According to r2SCAN+rVV10, Ge(OH)2 (#164) has a cell volume per atom of 10.2 Å^3/atom.
According to DFT-PBE, La4Os3 (I-43d) has a cell volume per atom of 25.5 Å^3/atom.